Simulation summary

CH3* on Al-terminated Ni2Al3(10-11) / detailed balance with unit sticking on rev-vdW-DF2 (remark: this method missed its lab check on binding energies) / log10(k_des/s⁻¹) at 200 °C: -11.2 / log10(k_des/s⁻¹) at 300 °C: -6.6 / log10(k_des/s⁻¹) at 400 °C: -3.3
Al(C2H5)2(CH3O) on the Al-terminated (110) surface of D0₂₃ ZrAl3 / detailed balance with unit sticking on optB88-vdW//rev-vdW-DF2 (remark: the same calculation in rev-vdW-DF2 missed its lab check on binding energies; some starts fell apart, so it may be short-lived) / log10(k_des/s⁻¹) at 200 °C: -2.7 / log10(k_des/s⁻¹) at 300 °C: 1.0 / log10(k_des/s⁻¹) at 400 °C: 3.6
AlClI2 adsorbed on Al-terminated NiAl(100) / detailed balance with unit sticking on optB88-vdW//rev-vdW-DF2 (remark: the same calculation in rev-vdW-DF2 missed its lab check on binding energies; some starts fell apart, so it may be short-lived) / log10(k_des/s⁻¹) at 200 °C: -15.1 / log10(k_des/s⁻¹) at 300 °C: -9.6 / log10(k_des/s⁻¹) at 400 °C: -5.7